First-principles data

Within rev-vdW-DF2, an ordered monolayer of the phosphonic acid C4H11O3P (R-PO(OH)2 → RPO3H* + H*, R = butyl, H* on a surface anion) on bare GaN(10-10) (3.04 molecules per nm², 1 per cell) (remark: this kind of calculation missed its lab check; such tilts were far too large; protons moved, so the layer isn't quite the equation's product) is found to have a tilt of the tails from the surface normal of 74 degrees. Within rev-vdW-DF2, an ordered monolayer of the carboxylic acid C12H24O2 (R-COOH → RCOO* + ½ H2, R = undecyl) on clean Rh(111) single-crystal surface (4.02 molecules per square nanometre, with 1 in the computational cell) (remark: this kind of calculation missed its lab check; such tilts were far too large) is found to have a tilt of the tails from the surface normal of 45 degrees. Within rev-vdW-DF2, an ordered monolayer of the thiol C8H18S (R-SH → RS* + ½ H2, R = octyl) on adsorbate-free RuAl(110) (3.99 molecules per square nanometre, with 1 in the computational cell) (remark: this kind of calculation missed its lab check; r2SCAN+rVV10's magnetism here may be an artefact; such tilts were far too large) is found to have a tilt of the tails from the surface normal of 44 degrees. Within rev-vdW-DF2, an ordered monolayer of the alcohol C8H18O (R-OH → RO* + ½ H2, R = octyl) on clean Mo(110) single-crystal surface (4.77 molecules per square nanometre, with 1 in the computational cell) (remark: this kind of calculation missed its lab check; such tilts were far too large) is found to have a tilt of the tails from the surface normal of 34 degrees. Within rev-vdW-DF2, an ordered monolayer of the carboxylic acid C7H5F9O2 (R-COOH → RCOO* + ½ H2, R = 1H,1H,2H,2H-perfluorohexyl) on clean Pt(111) single-crystal surface (2.5 molecules per square nanometre, with 1 in the computational cell) (remark: this kind of calculation missed its lab check; such tilts were far too large) is found to have a tilt of the tails from the surface normal of 64 degrees. An ordered monolayer of the alkyne C12H5F17 (C-H* + R-C≡CH → C-CH=CHR*, R = 1H,1H,2H,2H-perfluorodecyl) on H-saturated diamond(111) with a single H bonded to each surface C atom (3.04 molecules per square nanometre, with 1 in the computational cell) was studied in rev-vdW-DF2 (remark: this kind of calculation missed its lab check; such tilts were far too large), where its tilt of the tails from the surface normal equals 46 degrees. An ordered monolayer of the sulfonic acid C10H5F17O3S (R-SO3H → RSO3* + H*, R = 1H,1H,2H,2H-perfluorodecyl, H* on a surface anion) on adsorbate-free monoclinic ZrO2(-111) surface (2.25 molecules per square nanometre, with 1 in the computational cell) was studied in rev-vdW-DF2 (remark: this kind of calculation missed its lab check; such tilts were far too large), where its tilt of the tails from the surface normal equals 57 degrees. An ordered monolayer of the carboxylic acid C11H5F17O2 (R-COOH → RCOO* + H*, R = 1H,1H,2H,2H-perfluorodecyl, H* on a surface anion) on bare tetragonal SrTiO3(001), TiO2-ended (3.3 molecules per nm², 1 per cell) was studied in rev-vdW-DF2 (remark: this kind of calculation missed its lab check; such tilts were far too large), where its tilt of the tails from the surface normal equals 30 degrees. Within rev-vdW-DF2, an ordered monolayer of the carboxylic acid C9H18O2 (R-COOH → RCOO* + ½ H2, R = octyl) on adsorbate-free NiAl(110) (4.33 molecules per square nanometre, with 1 in the computational cell) (remark: this kind of calculation missed its lab check; such tilts were far too large) is found to have a tilt of the tails from the surface normal of 40 degrees. An ordered monolayer of the aminosilane C10H17NSi (O-H* + R-SiMe2(NMe2) → O-SiMe2R* + HNMe2, R = phenyl) on 4H-SiC(0001), with one OH on each top Si atom (2.44 molecules per square nanometre, with 1 in the computational cell) was studied in rev-vdW-DF2 (remark: this kind of calculation missed its lab check; on the hexagonally stacked one of this polytype's two terraces; such tilts were far too large), where its tilt of the tails from the surface normal equals 45 degrees. Within rev-vdW-DF2, an ordered monolayer of the sulfonic acid C10H5F17O3S (R-SO3H → RSO3* + ½ H2, R = 1H,1H,2H,2H-perfluorodecyl) on bare TiN(100) (2.8 molecules per nm², 1 per cell) (remark: this kind of calculation missed its lab check; such tilts were far too large) is found to have a tilt of the tails from the surface normal of 47 degrees. Within rev-vdW-DF2, an ordered monolayer of the alcohol C4H10O (R-OH → RO* + H*, R = butyl, H* on a surface anion) on bare MgO(100) (3.79 molecules per nm², 1 per cell) (remark: this kind of calculation missed its lab check; such tilts were far too large; protons moved, so the layer isn't quite the equation's product) is found to have a tilt of the tails from the surface normal of 68 degrees. Within rev-vdW-DF2, an ordered monolayer of the phosphonic acid C12H27O3P (R-PO(OH)2 → RPO3H* + H*, R = dodecyl, H* on a surface anion) on adsorbate-free AlN(10-10) (3.24 molecules per square nanometre, with 1 in the computational cell) (remark: this kind of calculation missed its lab check; such tilts were far too large; protons moved, so the layer isn't quite the equation's product) is found to have a tilt of the tails from the surface normal of 53 degrees. Within rev-vdW-DF2, an ordered monolayer of the carboxylic acid C12H25NO2 (R-COOH → RCOO* + ½ H2, R = 11-aminoundecyl) on bare Ni(111) (4.81 molecules per nm², 1 per cell) (remark: this kind of calculation missed its lab check; such tilts were far too large) is found to have a tilt of the tails from the surface normal of 33 degrees. An ordered monolayer of the amine C10H6F17N (R-NH2 → RNH2*, R = 1H,1H,2H,2H-perfluorodecyl) on clean Cu(110) single-crystal surface (2.79 molecules per square nanometre, with 1 in the computational cell) was studied in rev-vdW-DF2 (remark: this kind of calculation missed its lab check; such tilts were far too large), where its tilt of the tails from the surface normal equals 49 degrees. An ordered monolayer of the carboxylic acid C9H18O2 (R-COOH → RCOO* + H*, R = octyl, H* on a surface anion) on rutile GeO2, clean (110) surface (2.8 molecules per square nanometre, with 1 in the computational cell) was studied in rev-vdW-DF2 (remark: this kind of calculation missed its lab check; sensitive to the slab's thickness; such tilts were far too large), where its tilt of the tails from the surface normal equals 63 degrees. Within rev-vdW-DF2, an ordered monolayer of the carboxylic acid C7HF5O2 (R-COOH → RCOO* + ½ H2, R = pentafluorophenyl) on bare Au(111) (2.75 molecules per nm², 1 per cell) (remark: this kind of calculation missed its lab check; such tilts were far too large; without the herringbone reconstruction) is found to have a tilt of the tails from the surface normal of 55 degrees. An ordered monolayer of the amine C12H27N (R-NH2 → RNH2*, R = dodecyl) on clean Ta(110) single-crystal surface (4.35 molecules per square nanometre, with 1 in the computational cell) was studied in rev-vdW-DF2 (remark: this kind of calculation missed its lab check; such tilts were far too large), where its tilt of the tails from the surface normal equals 35 degrees.